Simulation summary

* GeSi2 [Fmmm, orthorhombic], neutral Ge monovacancy (next to 4 Si), 60-atom cell, Si-rich: DFT-PBEsol (remark: doubtful: a label or description may not fit the structure that was computed) defect formation energy 3.2 eV
* ScHf2B6 [P-31m], neutral Sc-on-Hf antisite, 27-atom cell, from the pure elements: rMS-RPBEl (remark: doubtful: it includes the strain energy of another functional's geometry) defect formation energy 0.7 eV
* In2Al6As3Sb5 [R3m, rhombohedral], neutral Sb monovacancy (site 4 of 5), 48-atom cell, from the pure elements: SOGGA (remark: doubtful: it includes the strain energy of another functional's geometry) defect formation energy 3.1 eV
* TiAgCuAl [P4mm, tetragonal], neutral Al on the Ag site, 32-atom cell, from the pure elements: DFT-r2SCAN (remark: doubtful) defect formation energy -0.9 eV
* Au4Zn3In [P4/mmm], neutral Zn vacancy (site 2 of 3), 32-atom cell, from the pure elements: DFT-r2SCAN defect formation energy 0.4 eV
* La6SiP2S3 [C2/m, monoclinic], neutral Si interstitial, 36-atom cell, from the pure elements: DFT-HSE06 (remark: doubtful: it includes the strain energy of another functional's geometry) defect formation energy 1.6 eV
* Ca3Cu4Si2 [C2/m, monoclinic], neutral Si interstitial, 27-atom cell, from the pure elements: PET-OMat-S (machine-learned potential) defect formation energy 0.1 eV
* ScTiN [Pnma, orthorhombic], neutral Sc on the Ti site, 24-atom cell, from the pure elements: MACE-MPA-0 (machine-learned potential) defect formation energy 0.0 eV
* Mg2Cu [Fddd, orthorhombic], neutral Cu on the Mg site (site 2 of 2), 36-atom cell, Cu-rich: DFT-PBEsol defect formation energy 0.3 eV
* In3Al3As4Sb2 [Cm, monoclinic], neutral Sb monovacancy (next to 4 Al), 36-atom cell, from the pure elements: DFT-HSE06 (remark: doubtful: it includes the strain energy of another functional's geometry) defect formation energy 3.8 eV
* Ti3N [P6322, hexagonal], neutral Ti interstitial, 24-atom cell, N-rich: DFT-PBEsol defect formation energy 4.8 eV
* La2Au3Zn6 [P31m, trigonal], neutral Zn monovacancy (8-fold site), 33-atom cell, from the pure elements: DFT-HSE06 (remark: doubtful: it includes the strain energy of another functional's geometry) defect formation energy 0.8 eV
* Y3Pt4Ge4 [C2/m], neutral Y interstitial, 33-atom cell, from the pure elements: SevenNet-0 (machine-learned potential) defect formation energy 1.5 eV
* MgSc2Zn [P4/mmm, tetragonal], neutral Zn on the Sc site, 32-atom cell, from the pure elements: DFT-PBEsol defect formation energy 0.5 eV
* MgHfPtPd [F-43m], neutral Pt-on-Mg antisite, 32-atom cell, from the pure elements: SevenNet-0 (machine-learned potential) defect formation energy -0.2 eV
* Sc4As3S [Cmmm, orthorhombic], neutral S on the As site (site 1 of 2), 32-atom cell, from the pure elements: DFT-r2SCAN defect formation energy -1.0 eV
* Y10Sn3As3 [P-62m, hexagonal], neutral interstitial H, 32-atom cell, from the pure elements: DFT-HSE06 (remark: doubtful: it includes the strain energy of another functional's geometry) defect formation energy -0.6 eV
* Ga2PAs [P1, triclinic], neutral As interstitial, 32-atom cell, from the pure elements: DFT-HSE06 (remark: doubtful: it includes the strain energy of another functional's geometry) defect formation energy 4.2 eV
* CdHgGeSe4 [I-4], neutral Hg vacancy, 35-atom cell, from the pure elements: DFT-HSE06 (remark: doubtful: it includes the strain energy of another functional's geometry) defect formation energy 2.5 eV
* IrSn4 [C2/m, monoclinic], neutral Sn monovacancy, 30-atom cell, Ir-rich: DFT-PBEsol defect formation energy 1.2 eV
* LaNiBi [F-43m], neutral Ni-on-Bi antisite, 24-atom cell, from the pure elements: PET-OMat-S (machine-learned potential) defect formation energy 2.9 eV
* CuIn4MnSe8 [R3m], neutral In vacancy (6-fold site), 28-atom cell, from the pure elements: DFT-r2SCAN defect formation energy 3.7 eV
* zinc silicon nitride (ZnSiN2) [R3m, rhombohedral], neutral Si interstitial, 28-atom cell, from the pure elements: HSE06+D3(BJ) (remark: doubtful: it includes the strain energy of another functional's geometry) defect formation energy 3.1 eV
* SrNiSi [P4/nmm], neutral Ni interstitial, 24-atom cell, from the pure elements: PET-OMat-S (machine-learned potential) defect formation energy 0.5 eV
* HfTa2Nb3C6 [P3m1, trigonal], neutral Ta monovacancy (site 1 of 2), 48-atom cell, from the pure elements: SevenNet-l3i5 (machine-learned potential) defect formation energy 5.1 eV
* Fe2Co5Ni5 [C2/m, monoclinic], neutral Ni on the Co site (next to 5 Co, 2 Fe and 5 Ni), 36-atom cell, from the pure elements: DFT-PBEsol defect formation energy -0.1 eV
* LaRu2Sb2 [P4/nmm, tetragonal], neutral Ru monovacancy (5-fold site), 30-atom cell, from the pure elements: DFT-HSE06 (remark: doubtful: it includes the strain energy of another functional's geometry) defect formation energy 0.4 eV
* In3Al4As7 [Cm], neutral As vacancy (site 4 of 7), 42-atom cell, from the pure elements: DFT-HSE06 (remark: doubtful: it includes the strain energy of another functional's geometry) defect formation energy 4.1 eV
* ZrSnS2Te2 [P-3m1, trigonal], neutral S monovacancy, 24-atom cell, from the pure elements: rev-vdW-DF2 defect formation energy 3.8 eV
* Y12In3Al [P4/mmm, tetragonal], neutral In on the Y site (site 5 of 5), 32-atom cell, from the pure elements: DFT-HSE06 (remark: doubtful: it includes the strain energy of another functional's geometry) defect formation energy -1.0 eV
* Ga3Al3P4As2 [Cm, monoclinic], neutral Al monovacancy (next to 4 P), 36-atom cell, from the pure elements: r2SCAN+D3(BJ)-ATM (remark: doubtful: it includes the strain energy of another functional's geometry) defect formation energy 5.3 eV
* MgPt2Ga [P63/mmc, hexagonal], neutral Pt interstitial, 32-atom cell, from the pure elements: PET-OMat-S (machine-learned potential) defect formation energy -0.9 eV